ordered ScPtSb₀.₅As₀.₅ (Pm) by r2SCAN => DOS at E_F with SOC 0.002 per eV per atom